formula & symmetry & case & theory & average N2 desorption energy for complete release (RPA) [eV per molecule] \\
\hline
orthorhombic magnesium tungsten nitride (Mg3WN4) & Pmn21 & reaction: emptying_N2 & the RPA on a reaction (on r2SCAN's orbitals) & 3.81 \\